HCl-exposed hydroxylated wurtzite ZnO(0001) surface (initially 5.6 bridging OH per nm², 3.7 HCl per nm² adsorbed), lateral cell area of 1.08 nm² by HSE06//r²SCAN+rVV10 (remark: a rebuilt layer, which a real surface needn't reach; the polar slab has an unscreened field) => highest occupied state of the slab relative to the vacuum level -7.53 eV, conduction band edge position of the slab vs. vacuum -4.50 eV